- the reaction Ru(C6H6)(tmm)(g) + 17/6 chd(g) → Ru(s) + 23/6 C6H6(g) + 2 C2H4(g) + 11/6 H2(g), chd: 1,3-cyclohexadiene, tmm: trimethylenemethane: CCSD(T) with measured sublimation enthalpies ΔH_298K for the reaction -1.61 eV
- reaction Ir(MeCp)(chd)(g) + 12 (CH3)2NNH2(g) → Ir(s) + 12 CH3NCH2(g) + 12 HCN(g) + 39/2 H2(g), chd: 1,3-cyclohexadiene: ωB97M-V with measured sublimation enthalpies (remark: this method missed its lab check) ΔH_298K for the reaction 16.25 eV
- the reaction Co(tmeda)Cl2(g) + 6 SiH3Cl(g) → CoSi2(s) + tmeda(g) + 4 SiCl2(g) + 9 H2(g), tmeda: tetramethylethylenediamine: ωB97M(2) with measured sublimation enthalpies and rev-vdW-DF2's formation energy of the solid (remark: the same calculation in ωB97M-V missed its lab check) ΔH_298K for the reaction 4.10 eV
- reaction 1/2 [ScCl3]2(g) + 3 [AlI3]2(g) + 6 H2(g) → Al3Sc(s) + 3 AlClI2(g) + 12 HI(g): ωB97M(2) with measured sublimation enthalpies and rev-vdW-DF2's formation energy of the solid (remark: the same calculation in ωB97M-V missed its lab check) ΔH_298K for the reaction 14.90 eV
- the reaction 5 MoF6(g) + 13 SiH3CH3(g) → Mo5Si3(s) + 10 SiF3CH3(g) + 39/2 H2(g) + 3 CH3(g): ωB97M(2) with measured sublimation enthalpies and rev-vdW-DF2's formation energy of the solid (remark: the same calculation in ωB97M-V missed its lab check) ΔH_298K for the reaction -40.69 eV
- reaction Mo(N(CH3)2)4(g) → Mo(s) + 4 CH3NCH2(g) + 2 H2(g): ωB97M-V with measured sublimation enthalpies (remark: this method missed its lab check) ΔH_298K for the reaction 1.88 eV
- reaction Ta(N(CH3)2)5(g) + 3/2 [AlI3]2(g) + 2 H2(g) → Al3Ta(s) + 5 CH3NCH2(g) + 9 HI(g): ωB97M-V with measured sublimation enthalpies and rev-vdW-DF2's formation energy of the solid (remark: this method missed its lab check) ΔH_298K for the reaction 14.86 eV
- the reaction Ni(acac)2(g) + 2 SiH4(g) → NiSi2(s) + 2 CH3C(O)CHCCH2(g) + 3 H2(g) + 2 H2O(g), acac: acetylacetonate: ωB97M(2) with measured sublimation enthalpies and rev-vdW-DF2's formation energy of the solid (remark: the same calculation in ωB97M-V missed its lab check) ΔH_298K for the reaction 2.26 eV
- the reaction NbI5(g) + 13/4 Si3H8(g) → NbSi2(s) + 5/2 SiH2I2(g) + 21/4 SiH4(g): CCSD(T) with measured sublimation enthalpies and rev-vdW-DF2's formation energy of the solid ΔH_298K for the reaction -3.79 eV
- reaction 1/2 [CoCl2]2(g) + HCHO(g) → Co(s) + CO(g) + 2 HCl(g): ωB97M-V with measured sublimation enthalpies (remark: this method missed its lab check) ΔH_298K for the reaction -0.25 eV
- reaction 2 Co(tmeda)Cl2(g) + SiHCl3(g) + 3 H2(g) → Co2Si(s) + 2 tmeda(g) + 7 HCl(g), tmeda: tetramethylethylenediamine: ωB97M(2) with measured sublimation enthalpies and rev-vdW-DF2's formation energy of the solid (remark: the same calculation in ωB97M-V missed its lab check) ΔH_298K for the reaction 3.95 eV
- reaction CoH(PF3)4(g) + 1/2 Si2H6(g) → CoSi(s) + 4 PF3(g) + 2 H2(g): ωB97M-V with measured sublimation enthalpies and rev-vdW-DF2's formation energy of the solid (remark: this method missed its lab check) ΔH_298K for the reaction -0.65 eV
- reaction Rh(MeCp)(chd)(g) + 24 H2O(g) → Rh(s) + 12 CO2(g) + 63/2 H2(g), chd: 1,3-cyclohexadiene: CCSD(T) with measured sublimation enthalpies ΔH_298K for the reaction 9.85 eV
- the reaction Ni(tmeda)Cl2(g) + 2 SiH3N(CH3)2(g) → NiSi(s) + tmeda(g) + 2 CH3NCH2(g) + SiCl2(g) + 4 H2(g), tmeda: tetramethylethylenediamine: ωB97M(2) with measured sublimation enthalpies and rev-vdW-DF2's formation energy of the solid (remark: the same calculation in ωB97M-V missed its lab check) ΔH_298K for the reaction 3.05 eV
- the reaction 2 RuCl4(g) + 7/3 Si3H8(g) → Ru2Si3(s) + 4 SiCl2(g) + 28/3 H2(g): CCSD(T) with measured sublimation enthalpies and rev-vdW-DF2's formation energy of the solid ΔH_298K for the reaction -10.45 eV
- reaction Ti(CH3CH(CH3)O)4(g) + 6 Al(CH3)2Cl(g) → Al3Ti(s) + 3 Al(CH3)Cl2(g) + 4 CH3CHCH2(g) + 4 CO(g) + 8 H2(g) + 5 CH3(g): ωB97M-V with measured sublimation enthalpies and rev-vdW-DF2's formation energy of the solid (remark: this method missed its lab check) ΔH_298K for the reaction 20.43 eV
- reaction [NiCl2]2(g) + 4 Si2Cl6(g) → Ni2Si(s) + 7 SiCl4(g): ωB97M-V with measured sublimation enthalpies and rev-vdW-DF2's formation energy of the solid (remark: this method missed its lab check) ΔH_298K for the reaction -6.65 eV
- reaction 3 Mo(CO)6(g) + 2 SiH2I2(g) → Mo3Si(s) + SiI4(g) + 18 CO(g) + 2 H2(g): CCSD(T) with measured sublimation enthalpies and rev-vdW-DF2's formation energy of the solid ΔH_298K for the reaction 6.22 eV
- reaction IrH(PF3)4(g) + Al(CH3)3(g) → IrAl(s) + 4 PF3(g) + C2H6(g) + CH4(g): CCSD(T) with measured sublimation enthalpies and rev-vdW-DF2's formation energy of the solid ΔH_298K for the reaction -0.35 eV
- reaction TiCl4(g) + 1/2 [AlCl3]2(g) + 7/2 H2(g) → TiAl(s) + 7 HCl(g): ωB97M(2) with measured sublimation enthalpies and rev-vdW-DF2's formation energy of the solid (remark: the same calculation in ωB97M-V missed its lab check) ΔH_298K for the reaction 7.05 eV
- the reaction WOF4(g) + 4 SiH3CH3(g) → WSi2(s) + 2 SiF2(g) + CO(g) + 15/2 H2(g) + 3 CH3(g): ωB97M(2) with measured sublimation enthalpies and rev-vdW-DF2's formation energy of the solid (remark: the same calculation in ωB97M-V missed its lab check) ΔH_298K for the reaction 6.75 eV
- reaction 1/2 [RhCl(PF3)2]2(g) + 4/3 AlH3(N(CH3)3)(g) → RhAl(s) + 1/3 AlCl3(g) + 4/3 N(CH3)3(g) + 2 PF3(g) + 2 H2(g): ωB97M(2) with measured sublimation enthalpies and rev-vdW-DF2's formation energy of the solid (remark: the same calculation in ωB97M-V missed its lab check) ΔH_298K for the reaction -1.86 eV
- the reaction Ru(C6H6)(chd)(g) + 16 Al(CH3)2Cl(g) → RuAl2(s) + 6 AlH(CH3)2(g) + 8 Al(CH3)Cl2(g) + 2 C6H6(g) + C2H2(g) + 10 CH3(g), chd: 1,3-cyclohexadiene: ωB97M(2) with measured sublimation enthalpies and rev-vdW-DF2's formation energy of the solid (remark: the same calculation in ωB97M-V missed its lab check) ΔH_298K for the reaction 21.94 eV
- reaction 3 Rh(acac)(CO)2(g) + 8 SiH3Cl(g) → Rh3Si4(s) + 3 CH3CCH(g) + 4 SiCl2(g) + 3 CH2CO(g) + 6 CO(g) + 21/2 H2(g) + 3 H2O(g), acac: acetylacetonate: ωB97M-V with measured sublimation enthalpies and rev-vdW-DF2's formation energy of the solid (remark: this method missed its lab check) ΔH_298K for the reaction 8.90 eV
- the reaction Ru(C6H6)(chd)(g) + 3 [Al(N(CH3)2)3]2(g) → RuAl6(s) + chd(g) + C6H6(g) + 17/2 HN(CH3)2(g) + 19/2 CH3NCH2(g) + 1/2 H2(g), chd: 1,3-cyclohexadiene: ωB97M(2) with measured sublimation enthalpies and rev-vdW-DF2's formation energy of the solid (remark: the same calculation in ωB97M-V missed its lab check) ΔH_298K for the reaction 19.89 eV
- the reaction Mo(N(CH3)2)4(g) + 6 SiH2Cl2(g) → MoSi2(s) + 4 SiHCl3(g) + 4 CH3NCH2(g) + 6 H2(g): ωB97M-V with measured sublimation enthalpies and rev-vdW-DF2's formation energy of the solid (remark: this method missed its lab check) ΔH_298K for the reaction 0.00 eV
- reaction Ti(CH3)2Cp2(g) + Si2Cl6(g) + 7 H2(g) → TiSi2(s) + 6 C2H4(g) + 6 HCl(g): CCSD(T) with measured sublimation enthalpies and rev-vdW-DF2's formation energy of the solid ΔH_298K for the reaction 5.11 eV
- reaction Ni(iPr-dad)2(g) + 3 Al(CH3)3(g) → NiAl3(s) + 6 CH3CCH(g) + 3/2 C2H2(g) + 4 HCN(g) + 14 H2(g), iPr-dad: 1,4-diisopropyl-1,4-diazabutadiene: ωB97M(2) with measured sublimation enthalpies and rev-vdW-DF2's formation energy of the solid (remark: the same calculation in ωB97M-V missed its lab check) ΔH_298K for the reaction 21.65 eV